Compound, Case, Theory, Result
Heusler MnRh2Sn, -, HSE12, computed band gap 0.00 eV
cubic Pt3Al, ε_biax = -0.8% in the (110) plane, LDA, volume 14.2 Å³/atom